DFT results

FeY2C4(010) (#72) by RPBE -> DFT (RPBE) adsorption energy for O* -0.182 eV
Sillén-type BiBaO2Br(010) (#63) by r²SCAN -> γ_surf 0.30 J/m^2
Ba6Al2O10 (#87), neutral oxygen vacancy defect (Vac(O)) by r²SCAN -> change in total cell magnetization due to one vacancy 0.00 μB
MnLiSi2O6 (#2), double counting: following, kelvin: 600 by r2SCAN+DMFT at 600 K -> minimum of the magnetic-ion character at the VBM and at the CBM (DMFT, 0 if gapless or if the gap is set by a wide band) 73 %
Na2ZrO3 (C2/c) by HSE -> theoretical direct gap Eg^dir 5.47 eV, theoretical Eg (with SOC) 5.37 eV
MgSr2TeO6 (#12) by r2SCAN+rVV10 -> density 5.72 g/cm^3, energy relative to the most stable decomposition products -73 meV/atom, cohesive energy of the solid 5.15 eV/atom
Sn3GaZr5(11-20) (#193) by GGA-PBEsol -> γ_surf 1.80 J/m^2
Er2SbI2 (P-3m1) by r2SCAN+D4 -> density 6.96 g/cm^3, energy relative to the most stable decomposition products -37 meV/atom, total DOS at the Fermi energy 0.27 per eV per atom
Mg2Al7 (P-31m), (10-10) surface by GGA-PBEsol -> vacuum work function 3.80 eV
V3NaO7 (#5) by r²SCAN -> theoretical VBM–CBM gap 0.26 eV
IrSc3O6(0001) (#148) by r²SCAN -> vacuum work function 5.12 eV
WTi7N8(100) (#225) by r²SCAN -> Ead of F using r²SCAN -1.926 eV
PbIr2Nd5 (#140) by r²SCAN -> volume 28.2 Å3/atom
Zn6Sr5As8 (#12) by r²SCAN -> density 5.30 g/cm^3, energy relative to the most stable decomposition products 1 meV/atom, cohesive energy of the solid 3.06 eV/atom
GaZn2AgSe4 (#121) by a search for surface states (r2SCAN) (remark: may differ on a face or cut of like energy) -> theoretical extent of unoccupied surface states into the band gap 0.00 eV, theoretical in-gap extent of occupied surface states above the bulk VBM 0.00 eV, theoretical combined extension of occupied and unoccupied surface states into the gap 0.00 eV
Al4MnZnSe8 (#81) by HSE -> theoretical VBM–CBM gap 3.22 eV